{"formula": "Zn₂SO₄", "sg": "P2/c", "case": "(001) biaxial strain, ε = +0.75%", "xc": "DFT (LDA)", "CBM effective mass [m_0]": 0.39}
{"formula": "AgCuO", "sg": "Cmcm", "case": "(100) biaxial strain, ε = -1.5%", "xc": "DFT-PBEsol", "CBM effective mass [m_0]": 4.87}
{"formula": "Ge₄SSe₂Te", "sg": "Pm", "case": "(001) biaxial strain, ε = +2%", "xc": "rev-vdW-DF2", "CBM effective mass [m_0]": 0.22}
{"formula": "LaYO3", "sg": "C2/m", "case": "-1% biaxial strain in the (001) plane", "xc": "mBJ", "CBM effective mass [m_0]": 3.01}
{"formula": "SnSiO4", "sg": "Cmmm", "xc": "DFT-r2SCAN", "CBM effective mass [m_0]": 0.29}
{"formula": "Li₃PS₄", "sg": "I-42m", "case": "uniaxial [110] strain of +2%", "xc": "RPBE+D3", "remark": "doubtful", "CBM effective mass [m_0]": 1.54}
{"formula": "Ba₄Y₂ScInSe₁₀", "sg": "Cm", "xc": "optB88-vdW", "CBM effective mass [m_0]": 0.48}
{"formula": "LiCa2LaTi4O12", "sg": "I4/mmm", "case": "at 16 GPa", "xc": "LAK", "CBM effective mass [m_0]": 0.59}
{"formula": "LaLuAl₂O₆", "sg": "R32", "xc": "DFT-PBEsol", "CBM effective mass [m_0]": 1.74}
{"formula": "Cd₂SSe", "sg": "I2₁2₁2₁", "case": "(001) in-plane biaxial strain of +2%, no out-of-plane cell relaxation", "xc": "DFT (LDA)", "CBM effective mass [m_0]": 0.05}
{"formula": "Sn₂CO₆", "sg": "C222", "xc": "DFT-PBEsol", "CBM effective mass [m_0]": 0.41}
{"formula": "CsRbSnBr₂Cl₄", "sg": "I-4m2", "case": "shear strain of +4.5% between the [100] and [001] directions", "xc": "GLLB-SC", "CBM effective mass [m_0]": 0.67}